Computed values

diarsenic triselenide (As₂Se₃) (space group C2/m), lithium replacing arsenic (LiAs), 4i Wyckoff site, 6 Se neighbours, mean distance 2.68 Å
functional: r²SCAN+rVV10
lithium Bader net charge at a total defect charge of 0: 0.88 e
lithium Bader net charge at a total defect charge of -2: 0.88 e